{"formula": "InGaZnO4", "sg": "P2/m", "case": "F on O's site next to N on O's site, Ga and Zn ordered in rows, charge +1, spin 1/2, on the O site with 2 Ga and 2 Zn at a mean 2.03 Å and the O site with 3 In and 1 Zn at a mean 2.12 Å, about Cs symmetry, nucleus: O with 2 Ga at 1.88 to 2.21 Å and 2 Zn at 1.96 to 1.98 Å, 2.79 Å from the atom with the most spin, mean of 2 alike", "xc": "DFT-HSE06", "integrated p spin density inside the atomic PAW sphere [electrons]": 0.028}
{"formula": "gaseous MoH2Cl", "case": "name: chlorodihydridomolybdenum", "xc": "ωB97M-V//ωB97X-D3(BJ)", "remark": "not checked against measurements", "first vertical ionization energy [eV]": 8.97, "IE_ad (rearranged cation structure) [eV]": 8.04, "vertical electron affinity [eV]": 1.19, "AEA [eV]": 1.96, "VDE (anion) [eV]": 2.59}